Task: estimate the PBEsol result for Hf1 N4 Nb2 V1 (11-20) [P3m1] (slab thickness = 5.9 Å).
Answer: net moment 0.1 μB/atom

Q: What does WC give for C1 Nb1 Ta1 [P3m1]?
A: The density of states within about 0.4 eV of the Fermi level is 0.378 states/eV per atom.

Task: estimate the optB86b-vdW result for Al6 Sc2 Zr1 (10-10) [P6/mmm] (slab thickness = 19.9 Å).
Answer: density of states within about 0.2 eV of the Fermi level 0.447 states/eV per atom

Task: estimate the r2SCAN result for the V_Al⁰ defect in Al1 Pd4 Zn1 Zr2 [P-3m1] (72-atom supercell).
Answer: density of states within about 0.4 eV of the Fermi level 0.549 states/eV per atom

Q: What does PBEsol give for Bi1 Mg5 (10-10) [R32] (slab thickness = 8.0 Å)?
A: The work function is 3.5 eV.

Task: estimate the HSE06 result for the (110) surface of Sn3Se4 [C2/m] (3.8 Å film) (remark: doubtful: it includes the strain energy of another functional's geometry).
Answer: surface energy 0.3 J/m2

Q: What does r2SCAN+SOC give for the (110) surface of In3Te [P4/mmm] (8.3 Å film) (remark: doubtful)?
A: The density of states within about 0.2 eV of the Fermi level is 0.274 states/eV per atom.

Task: estimate the r2SCAN result for Ir6 Ti6 Y1 Zr5 [P-1] (widely separated impurity pair).
Answer: shortest distance between the two Y atoms 6.073 Å

When CeO2 (Fm-3m) is measured, the mean surface energy is 1.16 J/m² (surface enthalpy, anhydrous surface, averaged over facets, calorimetry on nanoparticles).
Task: estimate the r2SCAN-L result for cubic cerium dioxide (111) (slab thickness = 6.2 Å) (remark: doubtful: it includes the strain energy of another functional's geometry).
Answer: surface energy 0.8 J/m2

Q: What does HSE06 give for Au1 Ba1 Sc1 (100) [P4/nmm] (slab thickness = 9.6 Å)?
A: The density of states within about 0.2 eV of the Fermi level is 0.781 states/eV per atom.

Q: What does LDA give for CrAl3 [I4/mmm]?
A: The density of states within about 0.4 eV of the Fermi level is 0.513 states/eV per atom and the largest spin moment on one atom is 1.644 μB.

Task: estimate the HSE06 result for Cu2 Mg1 Se4 Si1 [I-42m].
Answer: computed band gap 2.0 eV

Q: What does LDA give for the (100) surface of CsVS2 [C2/c] (10.2 Å film)?
A: The work function is 3.5 eV.

Task: estimate the r2SCAN result for Au1 K5 P2 (11-20) [R-3m] (slab thickness = 5.6 Å).
Answer: work function 1.7 eV

Q: What does r2SCAN+SOC give for Ag2 Au4 Ca1 [I4/mmm] (remark: doubtful: it includes the strain energy of another functional's geometry)?
A: The energy of formation is -0.4 eV/atom.

Q: What does MACE-MPA-0 (machine-learned potential) give for a neutral Al interstitial in InGa5Al2N8 [P3m1] (48-atom cell, from the pure elements)?
A: The defect formation energy is 3.9 eV.

Q: What does r2SCAN give for o-triiron boride?
A: The energy of formation is -0.2 eV/atom.

Q: What does WC give for a neutral Si vacancy (next to 3 Zn) in La2AuZnSi2 [P-6m2] (24-atom cell)?
A: The density of states within about 0.4 eV of the Fermi level is 0.765 states/eV per atom.

Task: estimate the PBEsol+SOC result for the Ni_Li defect (next to 3 Bi) in Ba2 Bi1 Li2 Sb1 [P-6m2] (1 out of 8) (remark: doubtful: the moment doesn't fit the electron count, so bands are partly filled on this k-mesh).
Answer: net spin moment of the cell 0.649 μB, largest spin moment on one atom 0.377 μB and largest orbital moment on one atom, in size 0.054 μB

Q: What does r2SCAN give for the (10-10) surface of HfNiAl [P-62m] (17.7 Å film)?
A: The density of states within about 0.2 eV of the Fermi level is 0.464 states/eV per atom.

Q: What does HSE06 give for the Ag_Mg defect (site 1 of 3) in Mg3 Se1 Te2 [Cc] (1 out of 18)?
A: The computed widest gap near the Fermi level is 2.312 eV, the computed gap between filled and empty levels is 0.497 eV, the net spin moment of the cell is 1 μB and the largest spin moment on one atom is 0.255 μB.

Q: What does PBEsol give for In2 O5 Sr2 (100) [C2/m] (slab thickness = 19.2 Å)?
A: The electron affinity is 2.7 eV.

Q: What does r2SCAN give for the Be_Cr defect in chromium gallium carbide MAX phase (1 out of 16) (remark: doubtful)?
A: The lattice constant a is 2.875 Å, the lattice constant c is 12.60 Å, the mean distance from the doped site to its 3 nearest neighbours is 1.838 Å and the change in volume per atom is 3.604 %.

Q: What does PBEsol give for a neutral F vacancy (site 3 of 3) in CsHPtF6 [C2] (36-atom cell)?
A: The net spin moment of the cell is 1 μB and the largest spin moment on one atom is 0.501 μB.